Computed values

Crystal; Symmetry; System; Theory; Remark; Result
Ru; P63/mmc; adsorbed atomic S on the (0001) surface, unreconstructed, with the B step (close-packed, with a triangular microfacet), on the vicinal (01-19) surface with terraces 10.5 Å wide on average, between A and B steps in turn, one S per 8.1 Å of step, with S at the step, bonded to 1 Ru of the step's foot, 2 Ru of the terrace and 2 Ru of the step's edge; RPBE on rescaled PBEsol geometries; not checked against measurements; E − E(most stable terrace site) 0.19 eV
gaseous Pt(OAc); -; name: (acetato)platinum; G0W0@ωB97X-D3(BJ)//ωB97X-D3(BJ); not checked against measurements; "binding energy of occupied level 1 counted down from the HOMO, degenerate levels counted once 8.6 eV; binding energy of occupied level 2 counted down from the HOMO, degenerate levels counted once 8.7 eV; binding energy of occupied level 3 counted down from the HOMO, degenerate levels counted once 8.8 eV; binding energy of occupied level 4 counted down from the HOMO, degenerate levels counted once 9.1 eV; binding energy of occupied level 5 counted down from the HOMO, degenerate levels counted once 9.3 eV; binding energy of occupied level 6 counted down from the HOMO, degenerate levels counted once 9.5 eV"
fluorinated wurtzite ZnO(10-10) (F coverage 11.9 nm⁻²); -; Cl atom (bonded to Mo) of intact adsorbed MoO2Cl2, coverage 0.75 per nm²; HSE06 ΔSCF on r²SCAN+rVV10 geometries; "not checked against measurements; the surface is metastable, as it has a lower form; partly dissociated, with a bond stretched by over 18%; at best metastable, as a reacted form is lower; a bond of the surface opens"; chemical shift ΔEb of the chlorine 2p3/2 binding energy relative to chlorine bonded to molybdenum in MoO₂Cl₂ vapour -1.27 eV
hydroxylated monoclinic HfO₂(-111) surface with terminal and bridging OH densities of 2.3 and 2.3 nm⁻², respectively; -; "reaction O-W(NtBu)2(NMe2)* + H2O → O-W(NtBu)2(OH)* + HNMe2 (co-reactant's ligand exchange; following O-H* + W(NtBu)2(NMe2)2 → O-W(NtBu)2(NMe2)* + HNMe2; the grafted W is bonded to two O of the surface), 1.31 nm² cell"; r²SCAN+rVV10; "this method missed its lab check on barriers; a higher saddle may lie on the way; the barrier may be largely the molecule's release from another site"; "surface reaction barrier from the adsorbed reactant, E_act 2.11 eV; ETS relative to separated reactants 0.78 eV; reverse activation barrier measured from the adsorbed final state 1.84 eV"
a-Ga-Zn-O (cation ratio Ga:Zn = 1:2); -; O atom (bonded to 1 Ga and 3 Zn at 1.89 to 2.09 Å) (the 3rd highest in coupling of 3 such), defect-free, quenched sample 5; HSE06 on r²SCAN geometries; "such values missed their lab check; a learned potential made the glass"; ¹⁷O quadrupole coupling C_Q (eQV_zz/h) -1.05 MHz
hexagonal VN; P-6m2, #187; vacancy-mediated migration of Pt, on V's site, paired with a vacancy of V; DFT (r2SCAN); "not checked against measurements; a structure wasn't relaxed in its final electronic state; activation energies built on it missed their lab check"; "activation energy for migration within the (001) plane 3.01 eV; Em (3D), upper bound 3.16 eV; peak energy of the highest impurity–vacancy exchange step, measured from the most strongly bound impurity–vacancy pair 2.89 eV"
hydroxylated hexagonal La2O3(0001), with 10.0 OH per nm²; -; "band of the antisymmetric La-O stretch of O bonded to Hf and three La (mixed with the Hf-O stretch of OH bonded to Hf and two La; skeletal bend at La bonded to eight O; one mode per cell) at the reacting site before the step O-HfCl3* + H2O → O-HfCl2(OH)* + HCl (earlier: HfCl4 binds at O-H and loses Cl as HCl), 1.2 nm² cell"; DFT (PBEsol); one of several forms of this termination; average interatomic distance in the bonds that stretch 2.488 Å
α-cristobalite SiO₂(101) surface with 4.9 single silanol groups per nm²; -; "C atom (in C12H21O5Ti; bonded to 3 H and O; one of 2 alike) of the adsorbed product of the step O-Ti(C5Me5)(OMe)2* + O3 → O-Ti(OMe)2(C5Me5O3)* (earlier: Ti(C5Me5)(OMe)3 binds at O-H and loses OMe as MeOH), coverage 0.61 per nm²"; r²SCAN+rVV10; the product may have lower forms; "C–H bond length 1.09 Å; C–O bond length 1.41 Å; height above the topmost non-hydrogen atom of the adsorbate-free surface 2.3 Å"
anatase-based superlattice with TiO₂ and SnO₂ layers parallel to the (001) plane; -; 2 and 1 cation planes in turn, stress-free, space group I41/amd, the ideal anatase cell's axes a ≤ b, single domain at 0 K and fixed strain; DFT (PBEsol); the same calculation in r2SCAN+rVV10 missed its lab check; "cross-plane relative permittivity εr between applied fields of ±1 MV/cm 16.7; change in cross-plane polarization from 0 to 1 MV/cm 1.39 μC/cm²; energy storage density (ESD) for a cross-plane field of 1 MV/cm 0.70 J/cm³"
a-In-Ga-O (cation ratio In:Ga = 1:1); -; "Ga atom (bonded to 5 O; 3.28 Å from the defect) at interstitial H (charge -1; as H on metal; nearest metals Ga at 1.7 Å, Ga at 2.0 Å, In at 3.1 Å, In at 3.1 Å and In at 3.3 Å)"; LAK on r²SCAN geometries; "such values missed their lab check; a learned potential made the glass; usually not the lowest form at this charge"; ⁷¹Ga NMR quadrupolar coupling parameter C_Q 11.0 MHz
zinc-blende GaAs; F-43m; Se on As's site next to interstitial H, net spin 0 μB at charge +2 and 1 μB at charge +1, in a metastable form at charge +1; DFT (r2SCAN); "one charge is never the lowest (negative U); the pair isn't bound at some charges"; "mass-weighted displacement ΔQ between charge states +2 and +1 2.94 amu^½ Å; peak atomic displacement for the +2/+1 charge-state pair 0.21 Å"
In-Ga-Zn oxide (amorphous, 1:4:1 metal atomic ratio); -; "Ga atom (bonded to 5 O; 3.56 Å from the defect) at an O vacancy holding one H (charge +1; as H on metal; the missing O was bonded to 1 In and 2 Ga; nearest metals Ga at 2.1 Å, In at 2.5 Å, Ga at 2.6 Å, Ga at 3.2 Å and Ga at 3.4 Å)"; LAK on r²SCAN geometries; "such values missed their lab check; a learned potential made the glass"; ⁷¹Ga NMR quadrupolar coupling parameter C_Q 13.8 MHz
the gas-phase abstraction Cu(acac)2 + O → Cu(CH3C(O)CHC(CH2)O)(acac) + OH; -; acac: acetylacetonate; ωB97X-D3(BJ); -; "q_Hirshfeld(Cu) in product 1 0.65 e; O–H internuclear separation for the new bond in the second-listed product 0.98 Å; O-H Mayer BO (bond formed, product 2) 0.99; Hirshfeld charge on O in the second product -0.17 e"
the reaction Al(CH3)3Cl* + NiCl* → Al(CH3)2Cl* + Ni(CH3)Cl* on Ni(111); -; -; harmonic transition-state theory on rev-vdW-DF2; "this method missed its lab check on barriers; a bond is so stretched that an adsorbate may be little more than its pieces; the path may rise further; the path may not begin at the reactant's pose; only an estimate, as no saddle converged"; "log10(kf/s⁻¹) at 200 °C, per site at unit coverages 11.3; log10(kf/s⁻¹) at 300 °C, per site at unit coverages 11.5; log10(kf/s⁻¹) at 400 °C, per site at unit coverages 11.6"
Si vacancy near the interface of Al₂O₃ on the (0001) face of 4H-SiC; -; 3.3 Å into the 4H-SiC from interface 1, the Si face, (0001), of 4H-SiC against Al2O3, at a site bonded to 4 C, Fermi level at the VBM of 4H-SiC, against Si; hybrid DFT (HSE06); "one site in one model; not checked against measurements"; "E_f (q = -1) 9.50 eV; E_f (q = -2) 11.74 eV; E_f (q = -3) 14.47 eV; E_f (q = -4) 17.75 eV"
Mo_i in a-SiCN:H ([H] = 21 at.%); -; charge 0, mean over cells; r²SCAN+rVV10 on r²SCAN geometries; "not checked against measurements; the glass is a bond-switching model; the guest binds to a flaw of the glass in some cells; a lower path may be missing; the glass settles at the lowest site, which raises the barrier"; ΔE‡ for 10 Å migration from the lowest-energy site 5.48 eV